DFT (PBEsol) predicts that PbRu2O6 [P-31m] has a formation energy per atom of -1.06 eV per atom.
RPA@r²SCAN gives InRu$_{2}$Ta [Fm$\bar{3}$m, no. 225] a formation energy per atom of -0.42 eV per atom.
DFT-LDA predicts that ordered InAs$_{0.2}$Sb$_{0.8}$ [Cm, no. 8] has a formation energy per atom of -0.12 eV per atom.
RPA@r²SCAN gives Al$_{2}$CuPd [P4/mmm, no. 123] a formation energy per atom of -0.56 eV per atom.
HSE06 hybrid DFT predicts that thoreaulite (Ta$_{2}$SnO$_{6}$) has a formation energy per atom of -2.58 eV per atom.
PET-OMat-S (machine-learned potential) gives In2PbBi2 [C2/m] a formation energy per atom of 0.03 eV per atom.
HSE06 hybrid DFT gives AuPd$_{2}$Sc$_{3}$ [P4/mmm, no. 123] a formation energy per atom of -0.98 eV per atom.
r²SCAN+D3(BJ) gives Pd$_{2}$Te$_{2}$I$_{3}$Br [Pm, no. 6] a formation energy per atom of -0.47 eV per atom.
HSE06 hybrid DFT gives Au$_{3}$Rh [Pm$\bar{3}$m, no. 221] a formation energy per atom of 0.19 eV per atom.
PET-OMat-S (machine-learned potential) gives Al$_{2}$GaCuSc$_{3}$Ge$_{2}$ [Amm2, no. 38] a formation energy per atom of -0.63 eV per atom.
PET-OMat-S (machine-learned potential) gives Nb2WMoC4 [Cm] a formation energy per atom of -0.19 eV per atom.
LAK predicts that CaIr$_{2}$SiPb [I4mm, no. 107] has a formation energy per atom of -0.52 eV per atom.
r²SCAN+SOC gives HfLaN$_{2}$ [R$\bar{3}$m, no. 166] a formation energy per atom of -1.78 eV per atom.
DFT (PBEsol) predicts that Ba$_{2}$KSbO [P4/mmm, no. 123] has a formation energy per atom of -1.55 eV per atom.
r²SCAN+rVV10 predicts that RuZr$_{2}$Ge [P2$_{1}$/m, no. 11] has a formation energy per atom of -0.71 eV per atom.
DFT-LDA predicts that ScGe$_{2}$SbSe$_{2}$S$_{3}$ [Cm, no. 8] (remark: doubtful: it includes the strain energy of another functional's geometry) has a formation energy per atom of -0.68 eV per atom.
r2SCAN meta-GGA predicts that SnMnZn [P4/nmm, no. 129] (remark: not the ground state) has a formation energy per atom of -0.04 eV per atom.
vdW-DF3-opt2 gives Au$_{2}$IrHf [P4/mmm, no. 123] a formation energy per atom of -0.41 eV per atom.
r2SCAN meta-GGA gives AlGaMgSe$_{3}$Te [P1, no. 1] a formation energy per atom of -0.94 eV per atom.
DFT (PBEsol) predicts that ordered GeS$_{0.2}$Te$_{0.8}$ [R$\bar{3}$m, no. 166] has a formation energy per atom of -0.11 eV per atom.
DFT (PBEsol) gives Rh$_{3}$La$_{2}$Ge [R$\bar{3}$m, no. 166] a formation energy per atom of -0.84 eV per atom.
DFT (PBEsol) gives Zn$_{2}$BeSeTe$_{2}$ [P6$_{3}$mc, no. 186] a formation energy per atom of -0.46 eV per atom.
DFT (PBEsol) predicts that Fe$_{8}$SbAs$_{2}$P [Imm2, no. 44] has a formation energy per atom of -0.10 eV per atom.
MS0 predicts that Mo$_{10}$TiTa [C2/m, no. 12] (remark: doubtful: it includes the strain energy of another functional's geometry) has a formation energy per atom of -0.11 eV per atom.
r2SCAN meta-GGA gives Zn$_{4}$CdSeTe$_{4}$ [R3m, no. 160] a formation energy per atom of -0.58 eV per atom.
DFT (PBEsol) predicts that Au$_{7}$Mn [I4/mmm, no. 139] has a formation energy per atom of 0.01 eV per atom.
mBEEF predicts that ZnCuPdLa [R3m, no. 160] (remark: doubtful: it includes the strain energy of another functional's geometry) has a formation energy per atom of -0.55 eV per atom.
r²SCAN+rVV10 gives Ga$_{3}$Ru [P4$_{2}$/mnm, no. 136] a formation energy per atom of -0.39 eV per atom.
PBEsol+D3(BJ) gives AlIn$_{5}$As$_{2}$Sb$_{4}$ [P3m1, no. 156] (remark: doubtful: it includes the strain energy of another functional's geometry) a formation energy per atom of -0.02 eV per atom.
rMS-RPBEl gives KBiS2 [P-3m1] a formation energy per atom of -0.69 eV per atom.
DFT-LDA predicts that SnIn$_{2}$F$_{4}$ [I4/mmm, no. 139] has a formation energy per atom of -2.07 eV per atom.
r2SCAN meta-GGA gives Hg2CuTi-type CoTi$_{2}$Ge a formation energy per atom of -0.31 eV per atom.